First-principles data

MoWCSi in P31m | PBE (remark: doubtful: it includes the strain energy of another functional's geometry) | Mo2CSi–W2CSi mixing energy (P-6m2 endmembers as reference) -4.388 meV per atom